gas-phase dissociation GeMe3Cl⁺ → GeMe3⁺ + Cl by ωB97M-V//ωB97X-D3(BJ) (remark: not checked against measurements) → dissociation energy (T = 0 K) 1.21 eV
gas-phase Br–F bond cleavage in BrF⁻ yielding Br⁻ + F by ωB97M-V//ωB97X-D3(BJ) (remark: not checked against measurements) → dissociation energy (T = 0 K) 1.60 eV
removal of one neutral bromine atom from CF2Br⁺ in vacuum to leave CF2⁺ by ωB97M-V//ωB97X-D3(BJ) (remark: not checked against measurements) → dissociation energy (T = 0 K) 4.40 eV
formation of the Mo(C2H4)⁻ product ion from gas-phase Mo(C2H4)(CO)⁻ by CO loss by ωB97M-V//ωB97X-D3(BJ) (remark: not checked against measurements; a ground state's spin is unsure; spin-contaminated) → dissociation energy (T = 0 K) 1.24 eV
gas-phase dissociation GaBr3(CO)⁻ → GaBr2(CO)⁻ (as loosely held pieces) + Br by ωB97M-V//ωB97X-D3(BJ) (remark: not checked against measurements) → dissociation energy (T = 0 K) 2.25 eV
loss of Cl⁻ from gaseous HfCl3(OCH2CF3)⁻ to give HfCl2(OCH2CF3) by ωB97M-V//ωB97X-D3(BJ) (remark: not checked against measurements) → dissociation energy (T = 0 K) 2.65 eV
gas-phase dissociation CH2(SiH3)2⁺ → CH2SiH3⁺ (rearranged) + SiH3, parent molecule: 1,3-disilapropane by ωB97M-V//ωB97X-D3(BJ) (remark: not checked against measurements) → dissociation energy (T = 0 K) 0.70 eV
the gas-phase dissociation HfCl4(SMe2)⁻ → HfCl3(SMe2)⁻ + Cl by ωB97M-V//ωB97X-D3(BJ) (remark: not checked against measurements; a ground state's spin is unsure) → dissociation energy (T = 0 K) 5.28 eV
the gas-phase dissociation ZrOCl⁻ → ZrO⁻ + Cl by ωB97M-V//ωB97X-D3(BJ) (remark: not checked against measurements; spin-contaminated) → dissociation energy (T = 0 K) 5.25 eV
formation of the RuCl2(CO)⁻ product ion from gas-phase RuCl2(CO)2⁻ by CO loss by ωB97M-V//ωB97X-D3(BJ) (remark: not checked against measurements) → dissociation energy (T = 0 K) 1.49 eV
the gas-phase dissociation HfI(NMe2)3⁺ → HfI(NMe2)2 + NMe2⁺ by ωB97M-V//ωB97X-D3(BJ) (remark: not checked against measurements; a ground state's spin is unsure; the ion is taken intact, though it has a lower isomer) → dissociation energy (T = 0 K) 5.58 eV
formation of the W(CO)5⁻ product ion from gas-phase W(CO)5(PH3)⁻ by PH3 loss by ωB97M-V//ωB97X-D3(BJ) (remark: not checked against measurements; the ion is at best metastable) → dissociation energy (T = 0 K) -0.05 eV